{"formula": "cesium barium tin telluride (Cs₂BaSn₂Te₄)", "sg": "C2/m, No. 12", "xc": "MACE-MPA-0 (machine-learned potential)", "lowest ω_opt(Γ) (< 0 if imaginary) [cm^-1]": 24.74}
{"formula": "intermetallic Hg₅Cu", "sg": "P4/mmm, No. 123", "xc": "r2SCAN", "lowest ω_opt(Γ) (< 0 if imaginary) [cm^-1]": -25.92}
{"formula": "ordered Mg₀.₂₅Hg₀.₇₅Se₀.₂₅Te₀.₇₅", "sg": "R3m, No. 160", "case": "+1.6% (0001) biaxial strain", "xc": "SOGGA", "lowest ω_opt(Γ) (< 0 if imaginary) [cm^-1]": 15.32}
{"formula": "stannite-type HgCu₂GeTe₄", "xc": "PET-OMAD-S (machine-learned potential)", "lowest ω_opt(Γ) (< 0 if imaginary) [cm^-1]": 31.78}
{"formula": "Al₂GaBP₄", "sg": "R3m, No. 160", "case": "biaxially strained by +2.4% in the (0001) plane, cell otherwise fixed", "xc": "PBEsol", "lowest ω_opt(Γ) (< 0 if imaginary) [cm^-1]": 76.02}
{"formula": "intermetallic La₆InAgZn₄", "sg": "I4/mmm, No. 139", "case": "in the unit cell of Y₆InAgZn₄", "xc": "r2SCAN", "lowest ω_opt(Γ) (< 0 if imaginary) [cm^-1]": -42.25}
{"formula": "OsSb4", "sg": "C2221", "xc": "r2SCAN", "lowest ω_opt(Γ) (< 0 if imaginary) [cm^-1]": 68.34}
{"formula": "MgAgAs-type PtTiGe", "case": "+2% [001] uniaxial strain, lateral dimensions fixed", "xc": "PET-OMat-S (machine-learned potential)", "lowest ω_opt(Γ) (< 0 if imaginary) [cm^-1]": 179.2}
{"formula": "calcium magnesium vanadium iodide (CaMgVI₆)", "sg": "P312, No. 149", "case": "biaxially strained by +2% in the (0001) plane, cell otherwise fixed", "xc": "MACE-MPA-0+D3(BJ) (machine-learned potential)", "lowest ω_opt(Γ) (< 0 if imaginary) [cm^-1]": 43.09}
{"formula": "rutile-type RuO₂", "case": "-1.5% (001) biaxial strain", "xc": "HSE06", "lowest ω_opt(Γ) (< 0 if imaginary) [cm^-1]": 196.5}
{"formula": "magnesium zirconium oxide (Mg₂Zr₃O₈)", "sg": "C2/m, No. 12", "xc": "PBE0", "lowest ω_opt(Γ) (< 0 if imaginary) [cm^-1]": 99.38}
{"formula": "Zn5S2Se3", "sg": "Imm2", "case": "+2.4% uniaxial strain along [010]", "xc": "r2SCAN", "lowest ω_opt(Γ) (< 0 if imaginary) [cm^-1]": 58.67, "direction-averaged optical dielectric constant": 6.027, "directionally averaged long-wavelength refractive index": 2.455}
{"formula": "CaH₄Se₂Br₂", "sg": "C2/m, No. 12", "xc": "vdW-DF-cx", "lowest ω_opt(Γ) (< 0 if imaginary) [cm^-1]": -231.1}
{"formula": "cesium silver chloride (Cs₂AgCl₇)", "sg": "I4/mmm, No. 139", "case": "+2.4% [001] uniaxial strain, lateral dimensions fixed", "xc": "r2SCAN", "lowest ω_opt(Γ) (< 0 if imaginary) [cm^-1]": 35.39}
{"formula": "tungsten molybdenum nitride (W₅MoN₆)", "sg": "P3m1, No. 156", "xc": "PBEsol", "lowest ω_opt(Γ) (< 0 if imaginary) [cm^-1]": 32.63, "e-ph resistivity at 300 K (I ∥ ab) [μΩ-cm]": 61.63, "phonon-limited resistivity along the c axis at 300 K [μΩ-cm]": 39.47, "total EPC strength λ": 1.205, "electron mean free path at 300 K [nm]": 2.008}
{"formula": "NiBi2", "sg": "C2/m", "xc": "r2SCAN", "lowest ω_opt(Γ) (< 0 if imaginary) [cm^-1]": 51.84}
{"formula": "hafnium molybdenum germanide (HfMoGe)", "sg": "Pnma, No. 62", "xc": "SevenNet-l3i5 (machine-learned potential)", "lowest ω_opt(Γ) (< 0 if imaginary) [cm^-1]": 68.43}
{"formula": "TiWSiC₃", "sg": "P3m1, No. 156", "xc": "r2SCAN", "lowest ω_opt(Γ) (< 0 if imaginary) [cm^-1]": 81.41}
{"formula": "K2NiF4-type MgRb₂F₄", "sg": "I4/mmm, No. 139", "xc": "PBEsol", "lowest ω_opt(Γ) (< 0 if imaginary) [cm^-1]": 79.64, "direction-averaged optical dielectric constant": 2.180, "directionally averaged long-wavelength refractive index": 1.476, "birefringence (n_e − n_o)": -0.006}
{"formula": "Cd3ZnS3Te", "sg": "P3m1", "xc": "PBEsol", "lowest ω_opt(Γ) (< 0 if imaginary) [cm^-1]": 23.33}
{"formula": "intermetallic Rh₂PdZn₃", "sg": "P4/mmm, No. 123", "xc": "HSE12s", "lowest ω_opt(Γ) (< 0 if imaginary) [cm^-1]": 102.5}
{"formula": "rhombohedral Sb", "case": "+3.38% shear deformation between [11̄00] and [0001]", "xc": "HSE06", "lowest ω_opt(Γ) (< 0 if imaginary) [cm^-1]": 125.8}
{"formula": "NbTa2W3", "sg": "P2/m", "xc": "PBEsol", "lowest ω_opt(Γ) (< 0 if imaginary) [cm^-1]": 99.56, "total EPC strength λ": 0.400, "electron mean free path at 300 K [nm]": 11.68}
{"formula": "ZnGaAlS2O2", "sg": "C2", "case": "+2% biaxial strain in the (001) plane, other dimensions held", "xc": "PBEsol", "lowest ω_opt(Γ) (< 0 if imaginary) [cm^-1]": 102.6}
{"formula": "GeSi₂", "sg": "I4₁/amd, No. 141", "case": "+2% [100] uniaxial strain", "xc": "PBEsol", "lowest ω_opt(Γ) (< 0 if imaginary) [cm^-1]": 96.42, "orientation-averaged phonon thermal conductivity at 300 K [W/m-K]": 54.46, "lattice thermal conductivity perpendicular to the c axis at 300 K [W/m-K]": 62.15, "Tr(κ_L)/3 at 300 K with zero isotopic mass variance [W/m-K]": 62.42}
{"formula": "La2PtPdP2", "sg": "P-6m2", "case": "+1% biaxial strain in the (0001) plane", "xc": "r2SCAN", "lowest ω_opt(Γ) (< 0 if imaginary) [cm^-1]": 66.08}
{"formula": "In5NP4", "sg": "I-4", "xc": "r2SCAN", "lowest ω_opt(Γ) (< 0 if imaginary) [cm^-1]": 75.11, "orientation-averaged phonon thermal conductivity at 300 K [W/m-K]": 36.16, "lattice thermal conductivity perpendicular to the c axis at 300 K [W/m-K]": 36.45, "κ_L,c(300 K) [W/m-K]": 35.57, "Tr(κ_L)/3 at 300 K with zero isotopic mass variance [W/m-K]": 36.37}
{"formula": "ordered Zr₀.₅Ti₀.₅O₂", "sg": "Pc, No. 7", "case": "in the unit cell of HfZrO₄", "xc": "PBEsol", "lowest ω_opt(Γ) (< 0 if imaginary) [cm^-1]": 92.01}
{"formula": "titanium nickel boride (TiNiB)", "sg": "Cmcm, No. 63", "xc": "PBEsol", "lowest ω_opt(Γ) (< 0 if imaginary) [cm^-1]": 193.0, "total EPC strength λ": 0.299, "electron mean free path at 300 K [nm]": 6.411}
{"formula": "1T-TaSe₂", "case": "+1.6% [112̄0] uniaxial strain, lateral dimensions fixed", "xc": "HSE06+D3(BJ)", "lowest ω_opt(Γ) (< 0 if imaginary) [cm^-1]": 159.9}
{"formula": "K2TiH6", "sg": "P-62m", "case": "on the lattice of K2HfH6", "xc": "r2SCAN", "lowest ω_opt(Γ) (< 0 if imaginary) [cm^-1]": 74.89, "direction-averaged optical dielectric constant": 4.009, "directionally averaged long-wavelength refractive index": 2.002, "birefringence (n_e − n_o)": 0.448}
{"formula": "calcium hafnium sulfide (Ca₂HfS₄)", "sg": "I4/mmm, No. 139", "xc": "PBEsol", "lowest ω_opt(Γ) (< 0 if imaginary) [cm^-1]": -114.5, "strong optical absorption onset E_onset at 10 μm⁻¹ [eV]": 1.945, "power reflection coefficient at 589 nm [%]": 31.27, "real refractive index (589 nm)": 3.442, "imaginary refractive index (589 nm)": 0.550, "real refractive index (193 nm)": 2.016}